{"compound": "tetragonal Al₃Cd₄CuBa₂", "space_group": "P4̄m2", "method": "DFT-PBEsol", "enthalpy of formation [eV per atom]": -0.17}
{"compound": "Rb4TaNb3N8", "space_group": "P-4", "method": "DFT-PBEsol", "enthalpy of formation [eV per atom]": -0.92}